Calculated properties

MGGAC gives massicot (PbO) (+1.2% biaxial strain in the (100) plane) a calculated E_g of 2.51 eV. Experiment gives unstrained PbO (massicot (β), Pbcm) a band gap of 2.8 eV (approximate value).

GW (G₀W₀@HSE06) predicts that antifluorite Rb2O (at 0.5 GPa) has a calculated min. direct gap of 4.046 eV.

HSE12s predicts that MnNi5 in P-62m (-2.25% biaxial strain in the (0001) plane) (remark: doubtful) has an elastic strain energy of 11.74 meV per atom and an average in-plane normal stress (+ tensile, − compressive) of -6.493 GPa.

r²SCAN gives CaIrSiSn in Cmc21 (at 2 GPa) an a of 4.090 angstrom, a b-axis length of 11.53 angstrom, a c-axis length of 6.915 angstrom, a calculated density of 7.720 g/cm3, an average nearest-neighbour interatomic distance of 2.645 angstrom and a ⟨d⟩ from the Si site to its 10 NNs of 2.916 angstrom.